Simulation summary

1. Hg2SnS2Te [I4/mmm, no. 139], at 4.5 GPa: DFT-PBEsol V/N 23 Å^3/atom
2. YBrClI [P-1, no. 2]: DFT (LDA) (remark: doubtful: it includes the strain energy of another functional's geometry) heat of formation -2.2 eV atom⁻¹